Formula & Symmetry & Case & Method & Result \\
\hline
SrCaHgF6 & Imm2 & - & TM & enthalpy of formation -3.2 eV atom⁻¹ \\
Ta4Au & I4/m & +2% biaxial strain in the (110) plane, other dimensions held & r2SCAN & D(E) averaged from about 0.2 eV below to about 0.2 eV above E$_F$ 0.861 states/eV per atom; strain energy 19.41 meV atom⁻¹; mean biaxial stress (tension positive) 8.258 GPa \\